orthorhombic BaAg5Ga2(0 1 0) surface (Immm, no. 71) (7.5 Å film) was studied in r2SCAN+D4, where its workfunction equals 3.54 eV.
rhombohedral Ca3Ag2Zn7 (R-3m, no. 166) was studied in GGA-PBEsol (remark: without LO-TO splitting), where its top zone-centre optical mode equals 215 cm⁻¹.